Calculated properties

| Crystal | System | Theory | Remark | ΔE‡ relative to the adsorbed reactants [eV] | TS energy relative to isolated reactants [eV] | Reverse barrier from the adsorbed products [eV] |
|---|---|---|---|---|---|---|
| α-quartz SiO2(0001) slab at a geminal hydroxyl coverage of 9.7 OH/nm² | etch step (*O)SiCl3 + HF(g) → *OH + SiCl3F(g) (HF breaking the last Si-O back bond; once the site has reacted with 1 HCl), 1.44 nm² supercell | r²SCAN+rVV10 | this method missed its lab check on barriers; a higher saddle may lie on the way | 1.31 | 0.83 | 1.78 |